Calculated properties

Compound, Space group, Theory, Remark, Result
ordered AlTa0.75Nb0.25O4, "Immm, #71", r2SCAN, -, average distance from Ta to its 6 nearest neighbors 1.982 Å
ordered K0.75Na0.25Ta0.5Nb0.5O3, "P-4m2, #115", PBEsol, doubtful: it includes the strain energy of another functional's geometry, ΔH_mix relative to K2TaNbO6 (Fm-3m) and Na2TaNbO6 (Fm-3m) 1.662 meV per atom